First-principles data

La2O2Se (I4/mmm) was studied in r2SCAN, where its effective mass of the electron polaron equals 2.0 m_e. Within r2SCAN, potassium triniobate (#63) is found to have an effective mass of the electron polaron of 3.6 m_e. Within r2SCAN, ordered Cd<sub>0.5</sub>Zn<sub>0.5</sub>O (#33) is found to have an effective mass of the electron polaron of 0.13 m_e. brannerite-type zinc metavanadate was studied in r2SCAN, where its effective mass of the electron polaron equals 9.0 m_e. Ca2CrN3 (P-1) was studied in r2SCAN, where its effective mass of the electron polaron equals 2.5 m_e and its polaronic hole mass equals 4.1 m_e. high-temperature La<sub>2</sub>O<sub>6</sub>W was studied in r2SCAN, where its effective mass of the electron polaron equals 4.4 m_e. Within r2SCAN+rVV10 and r2SCAN, low-temperature germanium disulphide (#43) is found to have an effective mass of the electron polaron of 2.3 m_e and a polaronic hole mass of 12 m_e. CaO<sub>6</sub>TeZr (#163) was studied in r2SCAN, where its effective mass of the electron polaron equals 2.2 m_e.